Calculated properties

| Formula | Space group | System | Method | Magnetization M [Bohr magnetons per atom] |
|---|---|---|---|---|
| Cr2TiTe2Se2 | Cm | -1.5% uniaxial strain along [100] | r2SCAN | 1.12 |
| Gd2Pd6In | P-3m1 | - | r2SCAN | 1.60 |
| Co3Si | No. 59 | - | PBEsol | 0.76 |
| NaBaVF6 | P312 | - | r2SCAN | 0.22 |
| CoWF6 | No. 148 | on the lattice of CoCrF6 | HSE06 | 0.12 |
| Cu2Co8In5Ga | No. 139 | - | PBEsol | 0.15 |
| MnFe3Pd3Ni | No. 25 | +2.4% biaxial strain in the (001) plane | vdW-DF-cx | 1.77 |
| Cu2MnGeS2Te2 | C2 | - | r2SCAN | 0.62 |